Formula; Space group; Method; Remark; Formation energy [eV/atom]
Ta2WMoCo8; P3m1; BEEF-vdW; doubtful; -0.07
monoclinic IrSnTe4; P2/m; DFT-LDA; doubtful: it includes the strain energy of another functional's geometry; -0.24